Simulation summary

Hf₂SnSiO₈ (space group I-4m2, no. 119)
functional: MACE-MPA-0 (machine-learned potential)
V/N: 12.3 Å³/atom

tungsten disulphide, atomically thin sheet, -1% in-plane biaxial strain
functional: WC
strain energy: 3.428 meV per atom
mean in-plane 2D stress (positive = tensile): -1.911 N/m